DFT results

- TiP-type AsHf, (10-10) slab: r2SCAN+rVV10 surface energy 1.4 J m⁻²
- orthorhombic Pd4SiSr (Pnma), (015) slab: r²SCAN surface energy 1.2 J m⁻²
- orthorhombic manganese ferrite (Imma), (001) slab: r2SCAN+U surface energy 1.0 J m⁻²
- orthorhombic neodymium orthoferrite, (001) slab: r2SCAN+U surface energy 1.4 J m⁻²
- SrPbTi2O6 (Amm2), (102) surface: r2SCAN+U surface energy 1.4 J m⁻²
- orthorhombic Ba3N4W (Pbca), (210) slab: r²SCAN surface energy 0.8 J m⁻²
- orthorhombic Cl4MgNa2 (Pbam), (011) slab: r²SCAN surface energy 0.3 J m⁻²
- ZnBe3Se4 (I-42m), (110) surface: r²SCAN surface energy 0.5 J m⁻²
- trigonal GeSb4Se4 (P-3m1), (11-23) slab: r2SCAN+rVV10 surface energy 0.5 J m⁻²
- monoclinic AgAu2Ba2 (C2/m), (112) slab: r²SCAN surface energy 0.5 J m⁻²
- δ-Al3FeSi2 (Pbcn), (100) slab, spin polarisation off: r²SCAN surface energy 1.4 J m⁻²
- KSCN (Pbcm), (012) surface: r²SCAN surface energy 0.2 J m⁻²
- tetragonal FeGdSi (P4/nmm), (001) slab: r²SCAN surface energy 0.9 J m⁻²
- orthorhombic cobalt antimony sulfide (Pbca), (001) slab, spin polarisation off: r²SCAN surface energy 0.8 J m⁻²
- cubic Co4MnTa (F-43m), (100) slab: r²SCAN surface energy 2.6 J m⁻²
- orthorhombic Co2FeSn3 (Pmma), (001) slab: r²SCAN surface energy 1.1 J m⁻²
- Sc6Au5Cd (Cmmm), (021) surface: r²SCAN surface energy 1.3 J m⁻²
- trigonal BaMgNa2O8P2 (P-3), (11-24) slab: r²SCAN surface energy 0.8 J m⁻²
- SmRhSn (P-62m), (10-11) surface: r²SCAN surface energy 1.3 J m⁻²
- orthorhombic P4Se5 (Pna21), (210) slab: r2SCAN+D4 surface energy 0.2 J m⁻²
- triclinic O13Pb4Sb2Ti2 (P1), (010) slab: r2SCAN+rVV10 (remark: may be polar) surface energy 1.2 J m⁻²
- orthorhombic Na2P2Si (Ibam), (110) slab: r2SCAN+rVV10 surface energy 0.5 J m⁻²
- cubic ordered Cd0.75Zn0.25Se (P-43m), (310) slab: r2SCAN+rVV10 (remark: perhaps lowered by a distortion) surface energy 0.6 J m⁻²
- hexagonal antiperovskite Ba3NSb (P63/mmc), (10-11) slab: r2SCAN+rVV10 (remark: may be polar) surface energy 0.7 J m⁻²